| formula | space group | case | theory | remark | result |
|---|---|---|---|---|---|
| Sc₆SnGeN | F4̄3m | - | r²SCAN | - | crystallographic density D_x 4.530 g/cm³; mean nearest-neighbour (NN) spacing 2.395 Å; a-axis lattice constant 8.865 Å; mean interatomic distance between tin and its 12 nearest neighbouring atoms 3.134 Å; mean interatomic distance between germanium and its 12 nearest neighbouring atoms 3.134 Å |
| Ag₂CuSbSe₄ | I4̄2m | Mg substituting for Ag, 1 out of 8 | HSE06 | doubtful: it includes the strain energy of another functional's geometry | substitutional energy -1.8 eV |
| Ca₂Ir₄ZnGa₃ | P4̄m2 | neutral H in an interstitial position, simulation box of 40 atoms | HSE06 | - | density of states N(E) averaged over approximately E_F ± 0.4 eV 0.272 states/eV per atom |
| Gd2Sn2O7 | Fd-3m | Zr substituting for Gd, 1 in 8 | PBEsol | doubtful | net spin magnetization integrated over the cell 48.13 μB; largest local spin magnetic moment μ_spin 6.814 μB |